With r2SCAN meta-GGA, we obtain for a V₂C(111) slab (space group #136) a WF of 4.69 eV.
Calculations on a Ca₃Sc₄O₈(110) slab (space group #212) with r2SCAN meta-GGA yield a WF of 2.97 eV.